DFT results

Within HSE06 hybrid DFT, an Al-on-Zn substitution (Al_Zn) in ZnSe (net charge +1 e) is found to have an isotropic on-site force constant of Al of 10.4 eV/Å².

An Al interstitial defect (Alᵢ) in ZnO (net charge +3 e) was studied in r2SCAN meta-GGA (remark: rough, as an atom is too loosely held to be harmonic; its structure depends on the supercell's size), where its on-site IFC of Al (softest axis) equals 22.0 eV/Å², its on-site IFC of Al (intermediate axis) equals 23.6 eV/Å² and its maximum principal value of the onsite force-constant tensor Φ_ii of the aluminum atom equals 33.8 eV/Å².